compound; symmetry; method; energy of formation [eV/atom]
rhombohedral Sc₄Rh₂CuZn; No. 166; r²SCAN; -0.7